Calculations on a Cu adatom on Mg(0001) with r2SCAN+rVV10 (remark: the adatom is metastable, as it's lower once it enters or rearranges the surface) yield a minimum adatom–Mg distance in the ground-state adsorption geometry of 2.53 Å, a perpendicular height over the clean surface's highest atom, in the most favorable site of 1.57 Å and a size of the adatom's Hirshfeld spin moment at its lowest-energy binding site of 0.00 μ_B.